r²SCAN gives Ba₃Lu₂O₅Te (No. 123) a n(Ba 5p) per atom summed over filled states of 5.9, a Ba 5p-band center vs. VBM (occupied states) of -12.29 eV, a n(Lu 5d) per atom summed over filled states of 1.4, a Lu 5d-band center vs. VBM (occupied states) of -3.18 eV, a n(Lu 4f) per atom summed over filled states of 14 and a Lu 4f-band center vs. VBM (occupied states) of -2.67 eV.

r²SCAN predicts that GaNa₃O₁₂S₃ (No. 148) has a n(O 2p) per atom summed over filled states of 4.9 and an O 2p-band center vs. VBM (occupied states) of -2.68 eV.